monoclinic HfO2 [P21/c], Sr_Hf-Sn_Hf complex, charge -1, spin 1/2, about C1 symmetry, nucleus: Hf with 7 O at 2.04 to 2.21 Å, 2.17 Å from the atom with the most spin by hybrid DFT (HSE06) (remark: this charge is never the stable one; the isotropic part lacks core polarization) -> hafnium-177 hyperfine interaction tensor eigenvalue closest to zero -8.92 MHz, ¹⁷⁷Hf HFC principal value Aii (second largest in magnitude) -9.33 MHz, principal component of A(¹⁷⁷Hf) with the largest absolute value -10.6 MHz